Calculated properties

- rhombohedral Sn3Ge2 (R3m, no. 160): vdW-DF2 theoretical VBM–CBM gap 0.0 eV